{"compound": "ScInAlN3", "space_group": "P3m1", "method": "WC", "remark": "doubtful", "reciprocal of the direction-averaged inverse hole effective mass [mₑ]": 0.711}
{"compound": "BN", "space_group": "P-6m2", "system": "starting prototype: WC", "method": "rev-vdW-DF2", "electronic DOS in a window of about ±0.2 eV centered on the Fermi energy [states/eV per atom]": 0.219, "mean carrier speed at the Fermi energy [10⁵ m/s]": 8.645, "relative energy vs. the sphalerite-type polymorph [meV/atom]": 2537}